{"compound": "Ba2Cu2US5", "space_group": "C2/m", "method": "r2SCAN and HSE06", "lattice contribution to the static dielectric constant": 7.37}